DFT results

amorphous In-Zn-O (In:Zn = 1:2) containing one interstitial O₂ molecule, charge -2, as a peroxide ion, with O bonded to Zn at 1.99 Å, In at 2.28 Å, and O bonded to Zn at 2.04 Å, Zn at 2.18 Å, Zn at 2.20 Å | r2SCAN (remark: a learned potential made the glass) | O-O bond length 1.472 Å | highest harmonic wavenumber of the defect's atoms, with the host held 900 cm-1 | mean Bader charge of that O -0.71 e
gas-phase fragmentation of the PHBr⁻ anion to Br⁻ and neutral PH | ωB97M-V//ωB97X-D3(BJ) (remark: not checked against measurements) | dissociation energy at 0 K 1.09 eV